First-principles data

crystal & case & theory & result \\
\hline
[In(C$_2$H$_3$O$_2$)(H$_2$O)$_5$]2+ in water & octahedral, singlet, ligand bound by 1 carboxyl O; ligand, in any protonation state: acetate & ωB97M-V/SMD//B3LYP-D4 with no outer waters & Wiberg bond order between indium and the coordinated carboxyl oxygen 0.43; lowest In–OH2 Wiberg bond index 0.30; largest Wiberg index between indium and any aqua ligand 0.33 \\
[In(C$_2$H$_3$O$_3$)(H$_2$O)$_4$]2+ in water & octahedral, singlet, ligand bound by 1 alcohol OH and 1 carboxyl O, protonated at coordinated alcohol O; ligand, in any protonation state: glycolate & ωB97M-V/SMD//B3LYP-D4 with no outer waters & Wiberg bond order between indium and the coordinated carboxyl oxygen 0.42; Wiberg bond order from In to the ligand's alcohol OH 0.29; lowest In–OH2 Wiberg bond index 0.31; largest Wiberg index between indium and any aqua ligand 0.33 \\
aqueous [In(C2H4NO2)(OH)(H2O)3]⁺ & distorted octahedral, singlet, ligand bound by 1 amine N and 1 carboxyl O; ligand, in any protonation state: glycinate & ωB97M-V/SMD//B3LYP-D4 with no outer waters & Wiberg bond order between indium and the coordinated carboxyl oxygen 0.37; In-N(amine) bond order (Wiberg) 0.35; Wiberg bond order of the In–hydroxide bond 0.60; lowest In–OH2 Wiberg bond index 0.26; largest Wiberg index between indium and any aqua ligand 0.27 \\